Crystal, Symmetry, System, Theory, Result
SrGaB2O6, R-3, -0.5% biaxial strain in the (0001) plane, DFT (r2SCAN), "density of states N(E) averaged over approximately EF ± 0.2 eV 0.701 states/eV per atom; E_strained − E_unstrained 0.280 meV atom⁻¹; average in-plane normal stress (+ tensile, − compressive) -1.014 GPa"
tetragonal Mo5TiSb2, P-4m2, -, HSEsol, density of states N(E) averaged over approximately EF ± 0.2 eV 0.407 states/eV per atom